At the r²SCAN level, LaO6Si2Tl in C2/c, No. 15 shows a formation energy of -2.9 eV/atom.

According to G0W0@r2SCAN, CN2O2Y2 in P-3m1, No. 164 has a least direct gap by G0W0 from r2SCAN of 5.95 eV and an excess of the least direct gap over the band gap by G0W0 from r2SCAN of 0.03 eV.